Q: What does r2SCAN meta-GGA give for a (100) slab of calcium nitride (Ca3N2) (space group C2/m) (19.4-Å-thick slab)?
A: The ionization energy is 2.59 eV.

Q: What does HSE06 hybrid DFT give for the (010) surface of InGa2AsSb2 (space group Cm) (4.3 Å film)?
A: The ionization energy is 5.32 eV.

Task: estimate the N12-SX result for aluminum replacing molybdenum (Al_Mo) in a sheet of molybdenum ditelluride (MoTe2) (substitution level 1/12) (remark: doubtful).
Answer: ionization energy 5.00 eV

Q: What does MS2 give for an ultrathin sheet of ordered GaTe0.5Se0.5 (space group P3m1) (1-layer) (remark: doubtful: the run may have ended in a false, metastable or unconverged electronic or spin state)?
A: The ionization energy is 5.27 eV.

Task: estimate the HSE06 hybrid DFT result for a (110) slab of Al2NP (space group Pmc21) (12.0-Å-thick slab).
Answer: ionization energy 5.75 eV

Task: estimate the r2SCAN+D3(BJ) result for a sheet of VSnS4 (space group P2/c) (2 layers).
Answer: ionization energy 6.46 eV

Q: What does HISS give for a slab cut parallel to the (100) plane of BaMgAsF (≈11-Å-thick layer with the outermost As substituted by Bi, indices in the ordered crystal's lattice basis)?
A: The ionization energy is 3.54 eV.

Task: estimate the SOGGA result for the (110) surface of RbKCdO2 (space group I4mm) (8.5 Å film).
Answer: ionization energy 3.97 eV